| compound | space group | system | theory | remark | vacuum work function [eV] | measured |
|---|---|---|---|---|---|---|
| TaB2 | I41/amd | (100) surface, 7.9 Å film | PBEsol | - | 5.11 | TaB2 (P6/mmm): work function 4.09 eV (298 K) |
| Li2IrCl6 | R-3 | two-dimensional crystal, 2-layer | r2SCAN | - | 7.16 | - |
| Ti<sub>4</sub>MoNi(110) | P4/mmm | t<sub>film</sub> = 6.6 Å | r2SCAN | - | 4.38 | - |
| La<sub>2</sub>CrAl<sub>3</sub>(10-10) | P6<sub>3</sub>/mmc | t<sub>film</sub> = 4.9 Å | r2SCAN | - | 2.80 | - |
| Hf<sub>2</sub>TaSe<sub>6</sub> | - | neutral Se-site vacancy (next to 3 Hf) in a sheet, 27 atoms/cell | PBEsol | - | 4.93 | - |
| Sr<sub>2</sub>Ag<sub>2</sub>In | - | thin film exposing the (101) face, roughly 9 angstroms thick, using the ordered phase's crystallographic axes | rev-vdW-DF2 | - | 2.79 | - |
| Ru<sub>2</sub>Co<sub>3</sub>Ni<sub>2</sub>(010) | Cm | t<sub>film</sub> = 3.6 Å | HSE06 | doubtful | 4.43 | - |
| BaRh2Zn | R-3m | (11-20) surface, 6.6 Å film | PBEsol | - | 3.51 | - |